- Ni2SnBi (P-3m1), 2 + 2 superlattice: r2SCAN density 10.25 g/cm³, mean distance to the nearest neighbour 2.586 Å, lattice constant a 4.022 Å, lattice constant c 10.29 Å, mean distance from Bi to its 6 nearest neighbours 2.674 Å, mean distance from Sn to its 6 nearest neighbours 2.636 Å
- BiSbTe$_{3}$, sheet, two layers, turned 180°, Te over Te: HSE06@PBE (remark: doubtful) ionization energy 5.11 eV
- FeB-type TiSi (Pnma): PBE (remark: doubtful: the average over energy may be far from the value at the Fermi level itself, and can even change the other way) density of states within about 0.4 eV of the Fermi level 0.401 states/eV per atom
- Cs2WBr3Cl3 (R3m, No. 160), 1 + 1 superlattice: MACE-MPA-0 (machine-learned potential) bulk modulus 6 GPa